Relaxed structures from a DFT study of P on Ta's site at the top of the slip by 1/2[1-11] on (110) in Ta (Im-3m)

They can include metastable forms and reference structures, such as a clean host or a free molecule. Learned potentials proposed many of the starting structures, and made any amorphous part.

A guest at one site (PTa107), relaxed in r2SCAN with the slip held:
108
Lattice="7.6326 -5.3971 0 1.9081 10.7941 0 -1.4311 0 21.1746" pbc="T T T"
Ta 5.72 -4.047 1.097
Ta 4.769 -1.351 1.104
Ta 7.631 -1.353 1.103
Ta 1.911 -1.349 1.096
Ta 3.817 1.348 1.101
Ta 6.679 1.345 1.104
Ta 0.956 1.352 1.088
Ta 5.722 4.047 1.1
Ta 8.584 4.044 1.087
Ta 2.864 4.052 1.103
Ta 1.912 6.75 1.104
Ta 4.77 6.749 1.105
Ta 3.818 -2.699 3.437
Ta 0.001 0.001 3.42
Ta 2.857 0.012 3.443
Ta 1.916 2.721 3.426
Ta 4.77 2.698 3.444
Ta 7.623 2.678 3.426
Ta 6.685 5.386 3.436
Ta 6.694 -2.707 3.452
Ta 5.726 -0.016 3.461
Ta 0.952 5.397 3.457
Ta 3.811 5.41 3.46
Ta 2.85 8.105 3.451
Ta 5.73 -4.06 5.742
Ta 1.901 -1.335 5.745
Ta 0.983 1.358 5.738
Ta 8.56 4.039 5.727
Ta 4.775 -1.369 5.779
Ta 7.645 -1.37 5.796
Ta 6.676 1.317 5.784
Ta 3.831 1.357 5.774
Ta 5.71 4.041 5.769
Ta 2.864 4.078 5.781
Ta 1.898 6.766 5.791
Ta 4.764 6.766 5.779
P 0.001 -0.018 7.823
Ta 6.761 -2.938 8.136
Ta 3.817 -2.699 8.117
Ta 5.724 -0.134 8.144
Ta 2.836 0.043 8.064
Ta 7.589 2.647 8.125
Ta 4.767 2.702 8.118
Ta 1.955 2.77 8.131
Ta 6.702 5.358 8.055
Ta 3.814 5.533 8.14
Ta 2.788 8.315 8.134
Ta 0.95 5.405 8.156
Ta 1.364 0.009 10.438
Ta 8.165 5.399 10.439
Ta 5.275 -2.677 10.553
Ta 4.233 -0.004 10.568
Ta 7.124 0.047 10.615
Ta 3.35 2.679 10.612
Ta 6.191 2.707 10.607
Ta 0.494 2.801 10.612
Ta 2.423 5.344 10.613
Ta 5.308 5.399 10.564
Ta 1.417 7.992 10.607
Ta 4.267 8.084 10.555
Ta 3.333 -1.362 12.916
Ta 6.191 -1.35 12.935
Ta -0.488 1.34 12.876
Ta 2.368 1.325 12.91
Ta 5.23 1.352 12.935
Ta 1.433 4.043 12.943
Ta 4.307 4.051 12.934
Ta 7.17 4.068 12.904
Ta 0.474 6.755 12.941
Ta 3.349 6.75 12.934
Ta 6.211 6.756 12.913
Ta 2.402 9.45 12.875
Ta 5.25 -2.705 15.243
Ta 1.429 -0.004 15.233
Ta 4.29 -0.007 15.241
Ta 0.478 2.686 15.237
Ta 3.343 2.69 15.247
Ta 6.197 2.707 15.244
Ta 5.253 5.406 15.236
Ta 8.114 5.402 15.226
Ta 1.43 8.107 15.236
Ta 4.29 8.102 15.242
Ta 7.152 -0.002 15.254
Ta 2.387 5.397 15.255
Ta 6.204 -1.351 17.594
Ta 3.341 -1.349 17.591
Ta -0.472 1.348 17.58
Ta 2.39 1.35 17.589
Ta 5.249 1.351 17.595
Ta 1.428 4.045 17.591
Ta 7.154 4.049 17.582
Ta 4.29 4.05 17.593
Ta 0.474 6.746 17.591
Ta 3.334 6.747 17.593
Ta 6.201 6.747 17.587
Ta 2.385 9.442 17.58
Ta 5.25 -2.701 19.93
Ta 1.43 0.003 19.925
Ta 4.294 -0.003 19.939
Ta 7.156 0 19.933
Ta 0.478 2.698 19.929
Ta 3.34 2.697 19.936
Ta 6.2 2.698 19.927
Ta 2.386 5.399 19.939
Ta 5.248 5.397 19.929
Ta 8.107 5.396 19.921
Ta 1.428 8.097 19.928
Ta 4.293 8.098 19.933

A guest at one site (PTa107), relaxed in r2SCAN with the slip held:
108
Lattice="7.6326 -5.3971 0 1.9081 10.7941 0 -1.4311 0 21.1746" pbc="T T T"
Ta 5.721 -4.045 1.085
Ta 7.634 -1.355 1.091
Ta 1.912 -1.346 1.086
Ta 4.771 -1.349 1.091
Ta 3.814 1.348 1.093
Ta 6.677 1.341 1.091
Ta 0.956 1.351 1.08
Ta 5.719 4.047 1.084
Ta 8.584 4.045 1.074
Ta 2.863 4.051 1.094
Ta 1.914 6.748 1.093
Ta 4.771 6.751 1.091
Ta 3.822 -2.692 3.424
Ta 6.698 -2.706 3.445
Ta 0.001 0.003 3.411
Ta 2.855 0.016 3.437
Ta 1.912 2.718 3.428
Ta 4.768 2.693 3.432
Ta 7.619 2.675 3.405
Ta 0.95 5.395 3.446
Ta 3.812 5.408 3.441
Ta 6.683 5.387 3.416
Ta 2.855 8.105 3.431
Ta 5.729 -0.017 3.453
Ta 5.727 -4.06 5.728
Ta 1.908 -1.342 5.727
Ta 5.705 4.043 5.741
Ta 8.554 4.033 5.681
Ta 4.781 -1.365 5.765
Ta 7.65 -1.368 5.793
Ta 0.972 1.343 5.775
Ta 6.679 1.323 5.776
Ta 3.826 1.358 5.778
Ta 2.864 4.082 5.765
Ta 1.904 6.771 5.771
Ta 4.767 6.769 5.764
P -0.121 -0.14 7.847
Ta 6.663 5.384 8.042
Ta 6.81 -3.003 8.124
Ta 3.828 -2.685 8.101
Ta 5.726 -0.165 8.13
Ta 2.798 0.077 8.056
Ta 4.793 2.675 8.106
Ta 7.628 2.738 8.111
Ta 1.986 2.854 8.123
Ta 0.95 5.471 8.144
Ta 3.812 5.511 8.129
Ta 2.83 8.27 8.119
Ta 1.356 0.006 10.439
Ta 8.156 5.394 10.424
Ta 5.28 -2.674 10.532
Ta 4.226 -0.006 10.546
Ta 4.276 8.089 10.547
Ta 7.122 0.044 10.603
Ta 3.355 2.683 10.596
Ta 6.198 2.71 10.595
Ta 0.499 2.798 10.598
Ta 2.418 5.346 10.606
Ta 5.301 5.398 10.563
Ta 1.425 7.993 10.599
Ta 3.337 -1.362 12.902
Ta 6.191 -1.348 12.92
Ta -0.486 1.342 12.866
Ta 2.368 1.322 12.898
Ta 5.228 1.354 12.921
Ta 1.431 4.039 12.933
Ta 4.305 4.054 12.924
Ta 7.168 4.065 12.895
Ta 0.472 6.75 12.928
Ta 3.348 6.753 12.925
Ta 6.215 6.755 12.903
Ta 2.403 9.452 12.867
Ta 5.251 -2.705 15.23
Ta 1.429 -0.004 15.221
Ta 4.289 -0.007 15.229
Ta 7.151 -0.002 15.241
Ta 0.478 2.687 15.226
Ta 3.342 2.691 15.236
Ta 6.196 2.707 15.232
Ta 2.387 5.397 15.245
Ta 5.253 5.406 15.225
Ta 8.115 5.401 15.217
Ta 1.429 8.106 15.225
Ta 4.291 8.103 15.23
Ta 6.204 -1.351 17.581
Ta 3.342 -1.349 17.58
Ta -0.472 1.347 17.571
Ta 2.39 1.35 17.578
Ta 5.248 1.352 17.582
Ta 1.428 4.045 17.579
Ta 7.154 4.048 17.571
Ta 4.289 4.052 17.581
Ta 0.474 6.744 17.58
Ta 3.334 6.749 17.581
Ta 6.203 6.747 17.575
Ta 2.384 9.443 17.569
Ta 5.251 -2.702 19.919
Ta 1.429 0.004 19.915
Ta 4.295 -0.004 19.927
Ta 7.156 0 19.921
Ta 0.478 2.7 19.92
Ta 3.341 2.697 19.925
Ta 6.199 2.698 19.914
Ta 2.385 5.399 19.927
Ta 5.247 5.398 19.916
Ta 8.106 5.394 19.911
Ta 1.429 8.097 19.917
Ta 4.295 8.1 19.92

A guest at one site (PTa107), relaxed in r2SCAN with the slip held:
108
Lattice="7.6326 -5.3971 0 1.9081 10.7941 0 -1.4311 0 21.1746" pbc="T T T"
Ta 5.731 -4.049 1.108
Ta 4.767 -1.352 1.083
Ta 7.634 -1.354 1.107
Ta 1.905 -1.345 1.11
Ta 0.955 1.349 1.091
Ta 6.675 1.342 1.11
Ta 3.81 1.35 1.103
Ta 5.725 4.05 1.104
Ta 8.581 4.036 1.086
Ta 2.87 4.06 1.085
Ta 1.909 6.746 1.105
Ta 4.775 6.755 1.114
Ta 6.696 -2.71 3.44
Ta -0.009 -0.02 3.407
Ta 2.851 0.011 3.437
Ta 1.922 2.721 3.396
Ta 4.766 2.693 3.444
Ta 7.629 2.692 3.447
Ta 0.944 5.394 3.449
Ta 3.816 5.402 3.448
Ta 6.683 5.401 3.449
Ta 3.827 -2.689 3.457
Ta 5.711 -0.012 3.453
Ta 2.869 8.101 3.453
P 0.954 1.377 5.493
Ta 2.862 4.048 5.746
Ta 8.582 4.034 5.748
Ta 5.764 -4.042 5.766
Ta 4.77 -1.352 5.778
Ta 7.626 -1.396 5.772
Ta 1.911 -1.295 5.772
Ta 3.781 1.334 5.764
Ta 6.672 1.338 5.757
Ta 5.724 4.045 5.753
Ta 1.911 6.744 5.763
Ta 4.779 6.754 5.76
Ta 0.032 0.046 8.035
Ta 1.878 2.655 8.04
Ta 3.807 -2.728 8.102
Ta 5.737 0.027 8.101
Ta 4.754 2.686 8.081
Ta 7.64 2.712 8.088
Ta 0.948 5.367 8.094
Ta 3.808 5.383 8.087
Ta 6.688 5.404 8.079
Ta 2.87 8.133 8.094
Ta 6.631 -2.657 8.152
Ta 2.911 -0.043 8.153
Ta 5.244 -2.697 10.609
Ta 1.407 -0.014 10.556
Ta 4.299 0.009 10.607
Ta 7.16 0.005 10.585
Ta 0.499 2.706 10.558
Ta 3.336 2.702 10.558
Ta 6.203 2.699 10.569
Ta 2.385 5.395 10.579
Ta 5.246 5.397 10.571
Ta 8.11 5.397 10.554
Ta 1.432 8.093 10.578
Ta 4.29 8.089 10.586
Ta 3.335 -1.348 12.936
Ta 6.206 -1.348 12.936
Ta -0.473 1.349 12.921
Ta 2.38 1.348 12.924
Ta 5.244 1.354 12.926
Ta 1.435 4.045 12.926
Ta 4.293 4.048 12.925
Ta 7.155 4.047 12.922
Ta 0.479 6.746 12.927
Ta 3.338 6.744 12.928
Ta 6.206 6.746 12.926
Ta 2.381 9.445 12.926
Ta 5.248 -2.698 15.249
Ta 1.428 0.001 15.244
Ta 0.479 2.698 15.246
Ta 3.342 2.701 15.246
Ta 2.387 5.397 15.25
Ta 5.246 5.396 15.249
Ta 8.108 5.397 15.243
Ta 1.429 8.093 15.249
Ta 4.291 0.002 15.25
Ta 7.159 0 15.251
Ta 6.202 2.698 15.25
Ta 4.291 8.097 15.251
Ta 6.207 -1.352 17.595
Ta 3.338 -1.347 17.6
Ta -0.48 1.348 17.593
Ta 5.249 1.347 17.599
Ta 2.385 1.352 17.592
Ta 1.437 4.049 17.592
Ta 4.295 4.049 17.593
Ta 7.152 4.045 17.588
Ta 0.477 6.744 17.593
Ta 3.338 6.75 17.599
Ta 6.2 6.747 17.592
Ta 2.379 9.446 17.595
Ta 5.245 -2.698 19.937
Ta 1.431 0 19.935
Ta 4.293 -0.001 19.937
Ta 7.153 -0.004 19.938
Ta 0.481 2.699 19.929
Ta 3.343 2.696 19.937
Ta 6.204 2.698 19.938
Ta 2.386 5.397 19.939
Ta 5.247 5.401 19.938
Ta 8.106 5.396 19.928
Ta 1.432 8.099 19.939
Ta 4.291 8.098 19.938

A guest at one site (PTa107), relaxed in r2SCAN with the slip held:
108
Lattice="7.6326 -5.3971 0 1.9081 10.7941 0 -1.4311 0 21.1746" pbc="T T T"
Ta 5.729 -4.049 1.09
Ta 4.761 -1.354 1.106
Ta 7.629 -1.356 1.11
Ta 1.902 -1.349 1.092
Ta 3.806 1.345 1.109
Ta 6.676 1.347 1.1
Ta 0.951 1.351 1.121
Ta 8.583 4.039 1.084
Ta 2.867 4.053 1.095
Ta 5.733 4.058 1.102
Ta 1.916 6.748 1.101
Ta 4.782 6.758 1.103
P -0.035 -0.072 3.313
Ta 3.816 -2.695 3.437
Ta 6.691 -2.736 3.438
Ta 2.809 0.004 3.437
Ta 5.711 -0.008 3.432
Ta 1.936 2.742 3.427
Ta 4.781 2.703 3.432
Ta 7.632 2.699 3.423
Ta 0.954 5.408 3.434
Ta 3.832 5.411 3.432
Ta 6.712 5.411 3.438
Ta 2.866 8.118 3.435
Ta 7.634 -1.364 5.734
Ta 4.774 -1.348 5.739
Ta 0.932 1.311 5.685
Ta 3.806 1.342 5.732
Ta 6.682 1.352 5.736
Ta 2.863 4.048 5.743
Ta 5.735 4.058 5.739
Ta 8.602 4.082 5.715
Ta 4.769 6.749 5.744
Ta 1.911 6.76 5.741
Ta 5.7 -4.032 5.775
Ta 1.927 -1.367 5.775
Ta 3.818 -2.697 8.113
Ta 6.689 -2.698 8.091
Ta 0.003 0.005 8.072
Ta 2.86 -0.004 8.089
Ta 5.725 -0.002 8.086
Ta 1.909 2.689 8.079
Ta 4.769 2.695 8.081
Ta 7.628 2.706 8.086
Ta 0.953 5.397 8.082
Ta 3.814 5.394 8.089
Ta 6.682 5.401 8.09
Ta 2.853 8.098 8.098
Ta 5.253 -2.701 10.584
Ta 1.427 -0.002 10.574
Ta 4.294 -0.003 10.577
Ta 7.155 0.001 10.574
Ta 0.483 2.697 10.571
Ta 3.339 2.699 10.57
Ta 6.198 2.7 10.571
Ta 2.384 5.397 10.575
Ta 5.247 5.402 10.578
Ta 8.116 5.395 10.572
Ta 1.425 8.095 10.577
Ta 4.29 8.099 10.586
Ta 3.342 -1.348 12.932
Ta 6.204 -1.348 12.932
Ta 5.249 1.347 12.928
Ta -0.475 1.351 12.927
Ta 2.388 1.351 12.927
Ta 1.432 4.047 12.927
Ta 4.29 4.049 12.927
Ta 7.152 4.048 12.926
Ta 0.475 6.744 12.929
Ta 3.338 6.745 12.93
Ta 6.2 6.747 12.93
Ta 2.384 9.444 12.926
Ta 1.428 0.002 15.249
Ta 7.158 0 15.249
Ta 0.482 2.701 15.249
Ta 3.34 2.698 15.248
Ta 6.198 2.696 15.248
Ta 5.247 5.396 15.249
Ta 5.253 -2.7 15.253
Ta 4.295 0 15.253
Ta 2.386 5.398 15.254
Ta 8.105 5.396 15.251
Ta 1.428 8.097 15.251
Ta 4.294 8.096 15.251
Ta 3.343 -1.35 17.593
Ta 6.204 -1.353 17.602
Ta -0.476 1.349 17.598
Ta 2.384 1.345 17.6
Ta 5.247 1.349 17.601
Ta 1.431 4.046 17.601
Ta 7.151 4.046 17.596
Ta 4.289 4.051 17.598
Ta 0.479 6.75 17.599
Ta 6.203 6.747 17.599
Ta 3.34 6.751 17.594
Ta 2.385 9.446 17.599
Ta 5.254 -2.704 19.945
Ta 1.422 0.002 19.944
Ta 4.287 -0.007 19.945
Ta 7.155 -0.001 19.943
Ta 0.48 2.703 19.937
Ta 3.337 2.698 19.942
Ta 6.195 2.691 19.929
Ta 2.391 5.402 19.943
Ta 5.257 5.395 19.94
Ta 8.109 5.399 19.946
Ta 1.427 8.103 19.941
Ta 4.297 8.097 19.915

A guest at one site (PTa107), relaxed in r2SCAN with the slip held:
108
Lattice="7.6326 -5.3971 0 1.9081 10.7941 0 -1.4311 0 21.1746" pbc="T T T"
Ta 5.767 -4.041 1.079
Ta 7.636 -1.386 1.078
Ta 1.902 -1.313 1.076
Ta 4.77 -1.35 1.076
Ta 3.776 1.342 1.076
Ta 6.667 1.337 1.083
Ta 5.724 4.048 1.083
Ta 8.574 4.024 1.096
Ta 2.874 4.067 1.097
Ta 1.907 6.744 1.083
Ta 4.781 6.757 1.083
P 0.956 1.358 1.239
Ta 3.824 -2.69 3.412
Ta 6.684 -2.704 3.428
Ta -0.003 -0.01 3.427
Ta 2.856 0.004 3.425
Ta 5.718 -0.009 3.411
Ta 1.913 2.705 3.433
Ta 4.763 2.692 3.412
Ta 7.63 2.695 3.421
Ta 0.948 5.392 3.413
Ta 3.818 5.403 3.42
Ta 6.685 5.404 3.415
Ta 2.868 8.102 3.412
Ta 5.732 -4.052 5.736
Ta 7.634 -1.357 5.734
Ta 1.906 -1.344 5.734
Ta 0.954 1.348 5.735
Ta 6.673 1.344 5.73
Ta 3.81 1.355 5.734
Ta 5.725 4.048 5.734
Ta 8.585 4.041 5.749
Ta 2.864 4.055 5.749
Ta 1.907 6.746 5.732
Ta 4.776 6.752 5.731
Ta 4.769 -1.349 5.756
Ta 3.817 -2.695 8.093
Ta 6.68 -2.701 8.091
Ta 0.003 -0.004 8.092
Ta 2.864 0.004 8.088
Ta 5.721 -0.002 8.092
Ta 1.91 2.703 8.093
Ta 4.771 2.702 8.087
Ta 7.634 2.699 8.088
Ta 0.947 5.393 8.087
Ta 3.815 5.395 8.087
Ta 6.681 5.398 8.088
Ta 2.863 8.093 8.087
Ta 5.247 -2.699 10.578
Ta 1.432 0.002 10.577
Ta 4.293 -0.003 10.577
Ta 7.156 -0.001 10.578
Ta 0.477 2.699 10.58
Ta 3.345 2.698 10.578
Ta 6.202 2.7 10.578
Ta 2.383 5.397 10.578
Ta 5.246 5.398 10.576
Ta 8.109 5.399 10.581
Ta 1.429 8.097 10.58
Ta 4.291 8.097 10.574
Ta 3.338 -1.35 12.923
Ta 6.206 -1.352 12.933
Ta 5.251 1.349 12.931
Ta -0.478 1.351 12.936
Ta 2.384 1.351 12.933
Ta 4.294 4.047 12.927
Ta 7.151 4.043 12.93
Ta 1.437 4.051 12.932
Ta 0.478 6.745 12.928
Ta 3.335 6.747 12.928
Ta 6.201 6.745 12.931
Ta 2.379 9.448 12.932
Ta 4.296 0.003 15.237
Ta 4.29 8.092 15.237
Ta 5.243 -2.695 15.256
Ta 1.432 -0.003 15.255
Ta 7.157 -0.001 15.257
Ta 0.478 2.699 15.26
Ta 3.341 2.7 15.255
Ta 6.205 2.7 15.261
Ta 2.386 5.396 15.262
Ta 5.247 5.396 15.254
Ta 8.106 5.397 15.258
Ta 1.431 8.097 15.257
Ta 6.21 -1.35 17.595
Ta 3.339 -1.349 17.561
Ta -0.477 1.349 17.623
Ta 5.245 1.349 17.598
Ta 2.379 1.358 17.594
Ta 1.428 4.043 17.608
Ta 4.294 4.048 17.606
Ta 7.16 4.052 17.609
Ta 0.477 6.746 17.607
Ta 3.341 6.748 17.599
Ta 6.207 6.737 17.595
Ta 2.377 9.447 17.594
Ta 5.218 -2.678 19.893
Ta 1.463 -0.022 19.891
Ta 4.293 0.002 19.93
Ta 7.146 -0.015 19.943
Ta 3.326 2.687 19.942
Ta 6.202 2.702 19.939
Ta 2.383 5.394 19.939
Ta 5.261 5.409 19.944
Ta 1.439 8.111 19.942
Ta 4.294 8.091 19.931
Ta 0.451 2.664 19.985
Ta 8.137 5.433 19.986

A guest at one site (PTa107), relaxed in r2SCAN with the slip held:
108
Lattice="7.6326 -5.3971 0 1.9081 10.7941 0 -1.4311 0 21.1746" pbc="T T T"
Ta 1.925 -1.326 1.043
Ta 3.798 1.327 1.048
Ta 5.73 -4.046 1.079
Ta 4.786 -1.361 1.102
Ta 7.628 -1.35 1.077
Ta 6.667 1.337 1.069
Ta 0.935 1.365 1.105
Ta 2.854 4.037 1.071
Ta 5.724 4.044 1.073
Ta 8.599 4.058 1.07
Ta 1.91 6.748 1.072
Ta 4.78 6.756 1.068
Ta 3.81 -2.695 3.416
Ta 0.006 -0.005 3.418
Ta 2.862 -0.001 3.401
Ta 5.717 0.004 3.417
Ta 1.916 2.696 3.418
Ta 4.77 2.699 3.414
Ta 7.633 2.698 3.415
Ta 0.952 5.397 3.415
Ta 3.817 5.397 3.411
Ta 6.68 5.399 3.417
Ta 2.864 8.094 3.41
Ta 6.679 -2.698 3.451
Ta 5.721 -4.052 5.75
Ta 4.773 -1.353 5.736
Ta 1.907 -1.347 5.734
Ta 7.636 -1.347 5.749
Ta 3.818 1.348 5.737
Ta 6.68 1.347 5.737
Ta 0.952 1.352 5.737
Ta 2.862 4.044 5.737
Ta 5.722 4.045 5.736
Ta 8.585 4.051 5.737
Ta 4.77 6.75 5.736
Ta 1.908 6.75 5.735
Ta 3.811 -2.7 8.092
Ta 6.679 -2.697 8.094
Ta 0.003 0.005 8.09
Ta 2.866 0 8.092
Ta 5.724 0 8.091
Ta 1.911 2.698 8.092
Ta 4.772 2.697 8.093
Ta 7.633 2.697 8.093
Ta 0.956 5.395 8.09
Ta 3.815 5.397 8.095
Ta 6.676 5.396 8.093
Ta 2.858 8.098 8.092
Ta 5.247 -2.698 10.58
Ta 1.427 -0.002 10.579
Ta 4.291 -0.002 10.581
Ta 7.157 0.001 10.579
Ta 0.481 2.697 10.58
Ta 3.343 2.698 10.579
Ta 6.201 2.701 10.579
Ta 2.387 5.397 10.578
Ta 5.246 5.401 10.582
Ta 8.11 5.396 10.58
Ta 1.429 8.095 10.578
Ta 4.29 8.097 10.579
Ta 3.341 -1.351 12.935
Ta 6.204 -1.346 12.926
Ta 2.386 1.348 12.935
Ta 5.248 1.346 12.934
Ta -0.479 1.352 12.936
Ta 1.431 4.044 12.936
Ta 4.293 4.045 12.936
Ta 7.154 4.051 12.934
Ta 0.478 6.748 12.935
Ta 3.34 6.75 12.935
Ta 6.199 6.746 12.927
Ta 2.383 9.445 12.932
Ta 5.247 -2.699 15.226
Ta 1.431 0.001 15.265
Ta 4.287 0.003 15.257
Ta 7.153 -0.003 15.258
Ta 0.482 2.694 15.259
Ta 3.34 2.703 15.256
Ta 6.201 2.699 15.256
Ta 2.385 5.397 15.26
Ta 5.251 5.399 15.259
Ta 8.118 5.395 15.258
Ta 1.43 8.092 15.253
Ta 4.287 8.099 15.257
Ta 3.347 -1.357 17.578
Ta 6.194 -1.355 17.597
Ta 2.378 1.34 17.609
Ta 5.238 1.341 17.601
Ta -0.483 1.354 17.58
Ta 1.423 4.04 17.603
Ta 4.292 4.047 17.598
Ta 7.165 4.059 17.603
Ta 0.476 6.749 17.598
Ta 3.347 6.754 17.601
Ta 6.208 6.751 17.599
Ta 2.393 9.454 17.607
Ta 5.247 -2.698 19.928
P 1.435 0.001 19.879
Ta 4.256 -0.008 19.924
Ta 7.143 -0.01 19.923
Ta 0.477 2.669 19.928
Ta 3.346 2.713 19.922
Ta 6.201 2.699 19.924
Ta 2.385 5.396 19.924
Ta 5.259 5.407 19.926
Ta 8.148 5.405 19.929
Ta 1.423 8.079 19.92
Ta 4.292 8.125 19.924

A guest at one site (PTa107), relaxed in r2SCAN with the slip held:
108
Lattice="7.6326 -5.3971 0 1.9081 10.7941 0 -1.4311 0 21.1746" pbc="T T T"
Ta 5.732 -4.042 1.079
Ta 4.775 -1.353 1.097
Ta 7.626 -1.356 1.078
Ta 1.914 -1.34 1.068
Ta 3.81 1.343 1.077
Ta 6.67 1.337 1.076
Ta 0.948 1.356 1.097
Ta 2.854 4.041 1.078
Ta 5.724 4.044 1.079
Ta 8.595 4.056 1.075
Ta 1.908 6.747 1.08
Ta 4.778 6.754 1.075
Ta 3.811 -2.695 3.419
Ta 0.007 -0.002 3.42
Ta 2.862 -0.001 3.414
Ta 5.717 0.001 3.421
Ta 1.914 2.695 3.421
Ta 4.772 2.702 3.426
Ta 7.633 2.698 3.422
Ta 0.95 5.396 3.419
Ta 3.817 5.398 3.419
Ta 6.681 5.4 3.42
Ta 2.861 8.092 3.422
Ta 6.679 -2.699 3.451
Ta 4.772 -1.353 5.742
Ta 1.907 -1.347 5.743
Ta 3.818 1.348 5.746
Ta 6.68 1.345 5.744
Ta 0.953 1.352 5.743
Ta 2.861 4.045 5.744
Ta 5.723 4.045 5.742
Ta 8.586 4.052 5.744
Ta 4.771 6.75 5.742
Ta 1.909 6.751 5.742
Ta 5.722 -4.051 5.751
Ta 7.635 -1.348 5.751
Ta 3.812 -2.702 8.098
Ta 6.679 -2.697 8.097
Ta 0.003 0.006 8.097
Ta 2.865 0.001 8.1
Ta 5.724 -0.002 8.097
Ta 1.911 2.701 8.099
Ta 4.771 2.695 8.1
Ta 7.633 2.698 8.099
Ta 0.955 5.399 8.095
Ta 3.815 5.395 8.1
Ta 6.677 5.394 8.098
Ta 2.859 8.098 8.1
Ta 5.248 -2.697 10.583
Ta 1.427 -0.003 10.587
Ta 4.291 0.001 10.588
Ta 7.158 -0.003 10.585
Ta 0.481 2.693 10.586
Ta 3.343 2.7 10.586
Ta 6.201 2.702 10.585
Ta 2.387 5.395 10.583
Ta 5.247 5.405 10.587
Ta 8.11 5.394 10.587
Ta 1.429 8.091 10.585
Ta 4.291 8.1 10.586
Ta 3.341 -1.351 12.942
Ta 6.205 -1.345 12.927
Ta 2.386 1.348 12.945
Ta 5.248 1.348 12.94
Ta -0.48 1.351 12.942
Ta 1.431 4.043 12.942
Ta 4.293 4.045 12.943
Ta 7.155 4.05 12.94
Ta 0.479 6.748 12.942
Ta 3.339 6.75 12.942
Ta 6.199 6.745 12.928
Ta 2.384 9.445 12.942
Ta 5.246 -2.7 15.226
Ta 1.431 0 15.279
Ta 4.287 0.005 15.26
Ta 7.155 -0.001 15.26
Ta 0.484 2.695 15.261
Ta 3.338 2.701 15.268
Ta 6.202 2.7 15.262
Ta 2.385 5.397 15.267
Ta 5.25 5.397 15.263
Ta 8.117 5.392 15.261
Ta 1.432 8.095 15.266
Ta 4.286 8.098 15.261
Ta 3.36 -1.365 17.573
Ta 6.197 -1.351 17.597
Ta 2.368 1.325 17.633
Ta 5.236 1.338 17.606
Ta -0.495 1.363 17.573
Ta 1.422 4.037 17.608
Ta 4.291 4.045 17.607
Ta 7.168 4.06 17.609
Ta 0.478 6.75 17.605
Ta 6.204 6.747 17.601
Ta 3.347 6.758 17.609
Ta 2.404 9.47 17.636
Ta 5.248 -2.699 19.924
Ta 4.259 -0.01 19.923
Ta 7.144 -0.011 19.926
Ta 0.477 2.67 19.927
Ta 3.344 2.709 19.933
Ta 6.199 2.698 19.928
Ta 2.386 5.395 19.928
Ta 5.259 5.407 19.929
Ta 8.148 5.404 19.927
Ta 1.42 8.077 19.932
Ta 4.29 8.128 19.925
P 1.441 0.014 19.987
